| Compound | Space group | Method | Minimum optical mode frequency at Γ from a machine-learning force field (MLFF, imaginary modes negative) [cm-1] | Highest Γ-point phonon frequency without LO-TO splitting (machine-learning potential) [cm-1] | Minimum phonon frequency over cell-doubling q-points with a machine-learned interatomic potential (negative values denote imaginary frequencies) [cm-1] | Frequency of the most unstable phonon mode with a machine-learned interatomic potential (negative, or 0 if all modes are stable) [cm-1] | MLIP maximum phonon frequency [cm-1] | Mean phonon frequency ⟨ω⟩ (MLIP) [cm-1] |
|---|---|---|---|---|---|---|---|---|
| C2N4Zr | Pbcn, No. 60 | PET-MAD, harmonic, on a structure that the potential relaxed and DFT didn't | 55 | 1644 | 50 | 0 | 1644 | 681 |